Computed values

PET-OMat-S (machine-learned potential) gives the point defect V_B^0 in YPt6B2 (P6/mmm) (54-atom supercell, elemental reference states) a defect formation enthalpy ΔH_f of 1.47 eV.

r2SCAN-L gives the point defect V_U^0 in UH2O4 (Cmce) (56-atom supercell, elemental reference states) (remark: doubtful: it includes the strain energy of another functional's geometry) a defect formation enthalpy ΔH_f of 15.78 eV.